{"formula": "bixbyite Y₂O₃", "case": "germanium dopant on an yttrium site, Y site type: 6 × O at mean 2.28 Å, spin polarization 0 μB at q = +1 and 1 μB at q = 0", "xc": "r2SCAN", "remark": "one charge is never the lowest (negative U); the carrier changes its orbital on the way; one vibration describes it poorly; the host also self-traps holes; from an extrapolated curve; such barriers missed their lab check, and real ones can be far lower", "non-radiative hole-capture barrier by Marcus theory, starting from charge state 0 [eV]": 0.27}
{"formula": "θ-Al2O3", "sg": "C2/m", "case": "Ga on Al's site next to Hf on Al's site, charge 0, spin 1/2, on the Al site with 4 O at a mean 1.77 Å and the Al site with 6 O at a mean 1.93 Å, about C1 symmetry", "xc": "PBEsol on HSE06 geometries", "remark": "this charge is never the stable one", "total net spin on aluminum atoms [electrons]": 0.13, "total net spin on gallium atoms [electrons]": 0.16, "total net spin on hafnium atoms [electrons]": 0.28, "total net spin on oxygen atoms [electrons]": 0.43}
{"formula": "In₂O₃ in the amorphous phase", "case": "In atom (neighbours O at 2.08, 2.19, 2.20, 2.24 and 2.29 Å; H at 1.90 Å; nearest metal In at 3.18 Å; 1.9 Å from the defect) at interstitial H (charge -1; as H on metal; nearest metals In at 1.9 Å, In at 2.0 Å, In at 2.9 Å, In at 3.3 Å and In at 3.4 Å)", "xc": "LAK ΔSCF on r2SCAN geometries", "remark": "not checked against measurements; a learned potential made the glass; the structure isn't a minimum in HSE06; usually not the lowest form at this charge; without the cell's charged background, about 0.2 eV higher per unit of positive charge", "In 3d core-level binding energy shift relative to the In average in the defect-free film [eV]": -0.24}
{"formula": "a-InGaZnO (In:Ga:Zn = 3:1:1)", "case": "In atom (neighbours O at 2.09, 2.11, 2.15 and 2.21 Å; nearest metal In at 3.15 Å; 2.01 Å from the defect) with the most spin in its sphere at an O vacancy with one H 3.0 Å away (charge 0; as H on metal; the missing O was bonded to 2 In, 1 Ga and 1 Zn; the metals nearest to the vacant site are In at 2.0 Å, In at 2.1 Å, In at 2.5 Å, Zn at 2.6 Å and Ga at 3.2 Å)", "xc": "r2SCAN", "remark": "a learned potential made the glass; this form is never the stable one in HSE06", "s-channel spin population in the atom's projector augmented-wave sphere [electrons]": 0.079, "p-electron spin moment of the atom within its PAW sphere [electrons]": 0.063, "atomic d spin population ρd within the PAW radius [electrons]": 0.009}